Computed values

formula & system & theory & remark & final-state energy with products adsorbed, relative to reactants at infinite separation [eV] & reaction energy from the separated reactants to the separated products [eV] & desorption energy of the gaseous by-product [eV] \\
\hline
amorphous HfO$_{2}$ with a surface F density of 6.7 nm⁻² & reaction F* + MoOCl4 → Cl* + MoOFCl3, 1.19 nm² periodic slab model & r²SCAN+rVV10 & not checked against measurements; one patch of a glass that a learned potential made; the slab has a lower form & -1.46 & 0.13 & 1.59 \\